{"compound": "reaction HCOOH* → HCOO* + H* on Ru(0001) precovered with 1.3 hfac per nm²", "system": "1.59 nm² cell, hfac: hexafluoroacetylacetonate", "method": "harmonic transition-state theory on optB88-vdW//rev-vdW-DF2", "remark": "the same calculation in rev-vdW-DF2 missed its lab check on clean surfaces' barriers", "log10 of the backward rate constant in s⁻¹ (300 °C, per site at unit coverages)": 1.7}
{"compound": "reaction Ir(EtCp)(cod)* → Ir(cod)* + (EtCp)* on Ir(100)", "system": "cod: 1,5-cyclooctadiene", "method": "harmonic transition-state theory on RPBE//rev-vdW-DF2", "remark": "DFT didn't follow the whole path", "log10 of the backward rate constant in s⁻¹ (300 °C, per site at unit coverages)": -19.3, "log10 of the reaction probability per collision from the gas (300 °C)": -8.9}